Computed values

| Crystal | Symmetry | Case | Method | Remark | Substitution energy E<sub>sub</sub> [eV] |
|---|---|---|---|---|---|
| TaSbO<sub>5</sub> | Pm, No. 6 | W<sub>Sb</sub>, 1 in every 4 substituted | PBEsol | doubtful: it includes the strain energy of another functional's geometry | -3.22 |
| Al<sub>6</sub>C<sub>3</sub>N<sub>2</sub> | R-3m, No. 166 | O<sub>N</sub>, 1 in every 6 substituted | SevenNet-l3i5 (machine-learned potential) | - | -1.81 |
| trigonal Cs3Sb2Br9 | P-3m1 | Sn substituting for Sb, 1 in 4 | PBE | - | 0.01 |
| ScGaAl<sub>2</sub>O<sub>6</sub> | R3, No. 146 | Ge<sub>Ga</sub>, 1 in every 4 substituted | MACE-MPA-0 (machine-learned potential) | - | 1.01 |
| Sc5AlN6 | P2/m | Se substituting for N (site 3 of 4), 1 in 12 | r2SCAN | - | 3.66 |
| GePtS<sub>2</sub>Se<sub>2</sub> | - | I<sub>Se</sub> in a sheet, 1 in every 12 substituted | PET-OMat-S (machine-learned potential) | - | 0.49 |
| ScAlN<sub>2</sub> | R-3m, No. 166 | C<sub>N</sub>, 1 in every 14 substituted | PBE | - | 3.84 |
| Co<sub>3</sub>PdSi<sub>4</sub> | R3, No. 146 | Al<sub>Co</sub>, 1 in every 12 substituted | PET-OMat-S (machine-learned potential) | - | 2.59 |
| Ba<sub>3</sub>Zn<sub>3</sub>P<sub>2</sub>TeO<sub>14</sub> | P321, No. 150 | Ge<sub>P</sub>, 1 in every 4 substituted | PBE | - | 4.84 |
| zinc-blende CaS | - | Se<sub>S</sub>, 1 in every 16 substituted | PBE | - | 0.26 |
| Cd<sub>6</sub>SSe<sub>3</sub>Te<sub>2</sub> | P3m1, No. 156 | Br<sub>Te</sub> (site 2 of 2), 1 in every 6 substituted | AM05 | doubtful: it includes the strain energy of another functional's geometry | 0.17 |
| NbO<sub>2</sub> | I4<sub>1</sub>/a, No. 88 | Ta<sub>Nb</sub>, 1 in every 8 substituted | SevenNet-l3i5 (machine-learned potential) | - | -0.65 |
| ThCr2Si2-type BaPd<sub>2</sub>As<sub>2</sub> | - | Cs<sub>Ba</sub>, 1 in every 5 substituted | PET-OMat-S (machine-learned potential) | - | 2.03 |
| Cu<sub>2</sub>Al<sub>3</sub> | I4/mmm, No. 139 | Ge<sub>Al</sub> (next to 8 Al and 4 Cu), 1 in every 15 substituted | PBEsol | - | 0.30 |
| LaYAl<sub>2</sub>O<sub>6</sub> | R32, No. 155 | Cd<sub>Al</sub>, 1 in every 8 substituted | PBEsol | - | 8.33 |
| Sn<sub>2</sub>CGe | Cm, No. 8 | Al<sub>Sn</sub> (next to 1 C), 1 in every 18 substituted | PBE | - | -0.85 |
| InAl<sub>5</sub>N<sub>6</sub> | P3m1, No. 156 | Ge<sub>Al</sub> (site 1 of 5), 1 in every 20 substituted | PBEsol | - | 3.27 |
| MgCuAs | P4/nmm | Pt substituting for Cu, 1 in 8 | PBE | - | -0.50 |
| MgZnSiGeO<sub>6</sub> | R3, No. 146 | Sb<sub>Mg</sub>, 1 in every 4 substituted | r2SCAN | - | 9.03 |
| MnS | R-3m, No. 166 | Fe<sub>Mn</sub>, 1 in every 14 substituted | PET-OMat-S (machine-learned potential) | - | 0.72 |
| Si2GeSn | P-6m2 | Pb substituting for Sn, 1 in 8 | PBEsol | - | 0.72 |
| WSnSe<sub>4</sub> | P-6m2, No. 187 | Ta<sub>W</sub>, 1 in every 4 substituted | LDA | doubtful: it includes the strain energy of another functional's geometry | -1.38 |
| ZrSeF2 | P4/mmm | Sb substituting for Zr, 1 in 8 | revPBE | doubtful: it includes the strain energy of another functional's geometry | 5.77 |
| Hg<sub>4</sub>STe<sub>3</sub> | I-42m, No. 121 | I<sub>S</sub>, 1 in every 4 substituted | LDA | doubtful | 0.03 |
| TiSSe | P-3m1, No. 164 | Cl<sub>S</sub>, 1 in every 8 substituted | rev-vdW-DF2 | - | -0.55 |
| WHfSe<sub>2</sub>Te<sub>2</sub> | P-6m2, No. 187 | Bi<sub>Te</sub>, 1 in every 8 substituted | PET-MAD-S 1.6 (machine-learned potential) | doubtful: it includes the strain energy of another functional's geometry | 1.46 |
| willemite-II Si<sub>3</sub>N<sub>4</sub> | - | Bi<sub>Si</sub>, 1 in every 12 substituted | PBEsol | - | 6.86 |
| NbWSSe<sub>3</sub> | P3m1, No. 156 | I<sub>S</sub>, 1 in every 4 substituted | PBE+D3(BJ) | - | 1.19 |
| Zr3TiN4 | P4/mmm | Cl substituting for N (next to 1 Ti and 5 Zr), 1 in 16 | PET-OMAD-S (machine-learned potential) | - | 4.01 |
| Zr<sub>2</sub>GeSiO<sub>8</sub> | I-4, No. 82 | Hf<sub>Zr</sub> (site 2 of 2), 1 in every 4 substituted | r2SCAN | doubtful: it includes the strain energy of another functional's geometry | -0.29 |
| SbNbS<sub>4</sub> | P3m1, No. 156 | Mo<sub>Nb</sub>, 1 in every 4 substituted | SevenNet-l3i5 (machine-learned potential) | doubtful: it includes the strain energy of another functional's geometry | 1.05 |
| LiBGeO4 | I-4 | Mg substituting for Li, under -1.2% of biaxial strain in the (001) plane, 1 in 8 | LDA | doubtful: it includes the strain energy of another functional's geometry | 1.50 |